PBEsol on rescaled r2SCAN geometries gives a freestanding 0.4 nm thick membrane with (010) surface orientation, made of Ru<sub>2</sub>Si (space group Pnma, orthorhombic) (2 monolayers) (remark: this method missed its lab check on elements' work functions) a WF of 4.80 eV. r2SCAN-D4//ωB97X-D3(BJ) gives gaseous AsH2Cl (name: chloroarsine) (remark: not checked against measurements) an adiabatic IP of 9.75 eV, an adiabatic electron affinity of 1.00 eV and a vertical detachment energy of the anion of 2.35 eV. rev-vdW-DF2//r2SCAN+rVV10 predicts that the reaction [C5H7O2]* + Mo(C6H6)2 → [C5H7O2]Mo(C6H6)* + C6H6 at a full inhibitor layer of acetylacetone (enol) (bound by Hacac + OH* → C5H7O2* + H2O; 3.6 per nm²) on a-Al<sub>2</sub>O<sub>3</sub> (7.2 OH/nm²) (1.11 nm² supercell) (remark: not checked against measurements; a structure isn't fully relaxed; from a constrained structure, not a true saddle; one patch of a glass that a learned potential made; the slab has a lower form; the top may be a constrained point on the way into the layer; the true top may be higher) has an E<sub>TS</sub> relative to the separated reactants of 1.37 eV. RPBE//r2SCAN+rVV10 gives the removal of one surface atom as Cu(g) on bare Cu(110) following fluorine adsorption, 1.4 × 10¹⁴ cm⁻² F added (0.72 nm² surface cell) (remark: not checked against measurements; an upper bound) a ΔE<sub>removal</sub> at the most favorable site found, with any ligands drawn from the surface of 3.43 eV. HSE06 ΔSCF predicts that a Si atom (bonded to 1 H at 1.50 Å, 1 N at 1.75 Å and 2 Si at 2.33 to 2.35 Å; bonded to the added H; 1.3 Å into the Si from the interface) at a regular Si-Si bond with added H (charge -1; 1.2 Å into the Si from the interface) in a stack of nitrided SiO2 on Si(001) (remark: atoms' shifts narrowly missed their lab check; one small model of the interface; atoms move off their sites; the frozen core made Si's shifts 12% too large in test molecules) has a XPS binding-energy shift of Si 2p from the same atom's defect-free value of -0.47 eV. LAK on r2SCAN geometries gives an O atom (bonded to 1 In, 1 Ga and 1 Zn at 1.85 to 2.16 Å) in amorphous In-Ga-Zn oxide (In:Ga:Zn = 3:1:2) (defect-free, quenched sample 7) (remark: such values missed their lab check; a learned potential made the glass) a C_Q(¹⁷O) of 4.18 MHz. rev-vdW-DF2 gives C<sub>6</sub>H<sub>6</sub> adsorbed on Si/Ti-terminated Ti<sub>5</sub>Si<sub>3</sub>(0001) (surface cell area 1.44 nm²) (remark: the program warned about an electronic state) an electron work function at a surface coverage of 0.7 nm⁻² of 4.16 eV, an electron work function at a surface coverage of 1.4 nm⁻² of 3.91 eV and an electron work function at a surface coverage of 2.1 nm⁻² of 3.71 eV. HSE06 ΔSCF on r2SCAN+rVV10 geometries predicts that a surface Zr atom (bonded to 6 O, and to O of the adsorbate; 1.6 Å below the adsorbate-free surface's top heavy atom; one of 2 alike) beside intact adsorbed acetylacetone (enol) on OH-terminated m-ZrO<sub>2</sub>(-111) (4.5 bridging OH nm⁻²) (surface coverage 0.75 nm⁻²) (remark: its lab check passed, but had no case like this; at best metastable, as a reacted form is lower; a bond of the surface opens; less sure for a transition metal in a compound) has a binding energy offset of the zirconium 3d5/2 photoemission peak from the substrate's own peak of -0.24 eV.